r²SCAN+rVV10 gives Cs2V4O11 (Pmm2) a shear modulus μ of 17 GPa and an E of 45 GPa.
r2SCAN predicts that CmTiTa3C5 (R3m) has a shear modulus μ of 192.5 GPa and an E of 464 GPa.
r2SCAN gives Lu1 Ni1 Sn1 (Pnma) a shear modulus μ of 47 GPa and an E of 122 GPa.
r2SCAN gives C1 Co2 Mg1 Ni1 (P4/mmm) a shear modulus μ of 98 GPa and an E of 248 GPa.
r2SCAN predicts that Os1 Si1 Y1 (Pnma) has a shear modulus μ of 61 GPa and an E of 162 GPa.
r²SCAN+rVV10 predicts that K4 O12 Sr1 U3 (Im-3m) has a shear modulus μ of 49 GPa and an E of 129 GPa.
r2SCAN predicts that Sn1 Th3 (Pm-3m) has a shear modulus μ of 35 GPa and an E of 89 GPa.
r²SCAN+rVV10 predicts that Bi1 Ge1 Te3 (R-3) has a shear modulus μ of 14 GPa and an E of 35 GPa.